Calculated properties

- AuInSeTe [R3m], (11-20) facet, 9.1 Å slab: PBEsol+D3(BJ) (remark: doubtful: it includes the strain energy of another functional's geometry) specific surface energy 0.39 J/m²
- BaSi2 [P6/mmm], (11-20) surface, 4.1 Å film: PBEsol specific surface energy 0.67 J/m²
- Co2Cu [I4/mmm], (1 1 0) facet, 5.4 Å slab: PBE specific surface energy 2.07 J/m²
- gray antimony (Sb), (10-11) facet, 10.8 Å slab: PW91 specific surface energy 0.32 J/m²
- Ti2MoAl [Fm-3m], (110) surface, 6.7 Å film: PET-OMAD-S (machine-learned potential) specific surface energy 2.15 J/m²
- KFe2S3 [Cmcm], (110) surface, 6.7 Å film: LDA (remark: doubtful: it includes the strain energy of another functional's geometry) specific surface energy 0.27 J/m²
- AuCuSn2 [P312], (11-20) surface, 7.3 Å film: r2SCAN specific surface energy 0.76 J/m²
- LaO3Y [P-3m1], (11-20) facet, 7.5 Å slab: LAK (remark: doubtful: it includes the strain energy of another functional's geometry) specific surface energy 1.18 J/m²
- orthorhombic GeNi [Pnma], (1 0 0) facet, 10.6 Å slab: PBEsol specific surface energy 2.04 J/m²
- Cd2HgS2Se [Cm], (010) surface, 6.2 Å film: PET-MAD-S 1.6 (machine-learned potential) specific surface energy 0.39 J/m²
- CdHgSe3Zn [P3m1], (11-20) facet, 6.4 Å slab: PET-OMat-S (machine-learned potential) specific surface energy 0.22 J/m²
- HfN3Ti2 [P-3m1], (10-10) facet, 7.9 Å slab: MACE-MPA-0 (machine-learned potential) specific surface energy 2.53 J/m²